non-crystalline Cr3Si, rapid quench from the liquid, moments initialised ferromagnetically; GGA-PBEsol (remark: from only one cell; a learned potential made the glass); typical distance from Si to the nearest Si: 2.51 Å; typical distance from Si to the nearest Cr: 2.34 Å; typical distance from Cr to the nearest Cr: 2.29 Å
non-crystalline Mo48Si12N40, from a melt-quench simulation; GGA-PBEsol (remark: a learned potential made the glass); typical distance from Si to the nearest Si: 2.96 Å; typical distance from Si to the nearest N: 1.80 Å; typical distance from Si to the nearest Mo: 2.50 Å; typical distance from N to the nearest N: 2.66 Å; typical distance from N to the nearest Mo: 2.02 Å; typical distance from Mo to the nearest Mo: 2.68 Å
amorphous Ru36Si24O40, melt-quenched; GGA-PBEsol (remark: its elements have begun to separate, so it may depend on the cell's size; a learned potential made the glass); typical distance from Si to the nearest Si: 2.93 Å; typical distance from Si to the nearest Ru: 3.04 Å; typical distance from Si to the nearest O: 1.62 Å; typical distance from Ru to the nearest Ru: 2.48 Å; typical distance from Ru to the nearest O: 2.95 Å; typical distance from O to the nearest O: 2.57 Å
non-crystalline Mo60Si15O25, from a melt-quench simulation; GGA-PBEsol (remark: a learned potential made the glass); typical distance from Si to the nearest Si: 2.97 Å; typical distance from Si to the nearest O: 2.95 Å; typical distance from Si to the nearest Mo: 2.48 Å; typical distance from O to the nearest O: 2.54 Å; typical distance from O to the nearest Mo: 2.04 Å; typical distance from Mo to the nearest Mo: 2.56 Å